Calculated properties

Compound, Symmetry, Functional, in-plane strain for the best simple epitaxial match to (0001)-oriented GaN [%]
antiperovskite Sr3GeO, "Pnma, #62", DFT-r2SCAN, 22.7